Q: What does r2SCAN on HSE06 geometries give for W replacing Hf paired with Ca replacing Hf (W_Hf–Ca_Hf) in monoclinic HfO2 [P2_1/c] (charge +1, spin 1/2, about C1 symmetry, nucleus: Hf with 7 O at 2.04 to 2.23 Å, 2.22 Å from the atom with the most spin) (remark: this charge is never the stable one; the isotropic part lacks core polarization)?
A: The A_iso(¹⁷⁷Hf) is -15.0 MHz and the dipolar ¹⁷⁷Hf hyperfine coupling constant T (A∥ = a_iso + 2T) is -0.62 MHz.

Task: estimate the HSE06 at r2SCAN's lattice result for Y on Zr's site next to interstitial H in ZrSiO4 [I41/amd] (charge 0, C1 symmetry, local vibrational mode: the 3rd highest of 4, in a phonon gap) (remark: its lab check passed, but had no case like this; the structure may be metastable in r2SCAN).
Answer: harmonic vibrational frequency 789 cm^-1